Calculated properties

Task: estimate the r2SCAN + SOC result for mobile holes (h⁺) in Ba1 F4 Ge1 O1 (Pbcm, No. 57).
Answer: Seebeck coefficient (1e+18 cm⁻³ doping, 600 K) 750 μV K⁻¹, Seebeck coefficient (1e+19 cm⁻³ doping, 600 K) 551 μV K⁻¹, Seebeck coefficient (1e+20 cm⁻³ doping, 600 K) 352 μV K⁻¹ and Seebeck coefficient (1e+21 cm⁻³ doping, 600 K) 146 μV K⁻¹

Q: What does HSE06 + SOC give for conduction electrons in As1 Cd2 P3 Sn2 (C2, No. 5)?
A: The Seebeck coefficient (1e+18 cm⁻³ doping, 600 K) is -263 μV K⁻¹ and the Seebeck coefficient (1e+19 cm⁻³ doping, 600 K) is -106 μV K⁻¹.